Simulation summary

Formula  Space group  Method  Magnetization M [μ_B/atom]
rock-salt ZrP  -  DFT-PBE  0.00
MgCu$_2$Al  P3m1  DFT-r2SCAN  0.00
LiBeB$_4$N$_5$  Pbcm  r2SCAN+rVV10  0.00
InSnF$_5$  P4  r2SCAN+rVV10  0.00